P4S5 in P21/m, +5.4% shear strain between [100] and [010] by r²SCAN+D3(BJ) -> mean nearest-neighbour distance 2.106 angstrom, shortest bond length from S to its first coordination sphere 2.099 angstrom, maximum distance from S to its first-shell neighbors 2.128 angstrom
BiSbTe3 in R3m, -2.25% biaxial strain in the (0001) plane, other dimensions held by PBE+D3(BJ) -> mean nearest-neighbour distance 3.032 angstrom, shortest bond length from Bi to its first coordination sphere 3.038 angstrom, maximum distance from Bi to its first-shell neighbors 3.198 angstrom
orthorhombic HfSnS₄ in Cmmm, -2.4% biaxial (001) strain at constant perpendicular cell length by r2SCAN -> mean nearest-neighbour distance 2.486 angstrom, shortest bond length from S to its first coordination sphere 2.484 angstrom, maximum distance from S to its first-shell neighbors 2.571 angstrom
Fe2CoPt in Pmm2, +1.6% biaxial strain in the (001) plane, other dimensions held by PBE -> mean nearest-neighbour distance 2.500 angstrom, shortest bond length from Co to its first coordination sphere 2.438 angstrom, maximum distance from Co to its first-shell neighbors 2.972 angstrom
monoclinic InGa₅PAs₅ in Cm, +3% biaxial (010) strain at constant perpendicular cell length by PBE -> mean nearest-neighbour distance 2.522 angstrom, shortest bond length from P to its first coordination sphere 2.464 angstrom, maximum distance from P to its first-shell neighbors 2.623 angstrom
ScGaN2 in R-3m, +1.5% uniaxial strain along [0001], other dimensions held by PBE -> mean nearest-neighbour distance 2.199 angstrom, shortest bond length from N to its first coordination sphere 2.186 angstrom, maximum distance from N to its first-shell neighbors 2.237 angstrom
tetragonal SrPbHf₂O₆ in I4̄2m, at the lattice parameters of SrPbTi₂O₆ by PBEsol -> mean nearest-neighbour distance 2.078 angstrom, average of the 6 shortest interatomic distances from the Hf site 1.991 angstrom
monoclinic CoCu₂Ni in Cm, at the lattice parameters of CoPt₂Ni by PBEsol -> mean nearest-neighbour distance 2.544 angstrom, average of the 12 shortest interatomic distances from the Cu site 2.647 angstrom